adsorbate-free amorphous HfO$_2$, etch step SOCl2(g) → Cl (on 1 Hf) + SOCl (on 1 Hf and 1 O), with the surface's O-Hf formed, and Hf-O parted (SOCl2 breaking its S-Cl bond), 1.19 nm² cell | r²SCAN+rVV10 (remark: one patch of a glass that a learned potential made) | ZPVE correction to the activation barrier from the adsorbed state -0.01 eV | change in zero-point energy from the separated reactants to the transition state 0.01 eV | ZPE correction to E$_{ads}$ before reaction 0.02 eV | ZPVE correction to ΔE$_{rxn}$ (product relative to separated reactants) 0.04 eV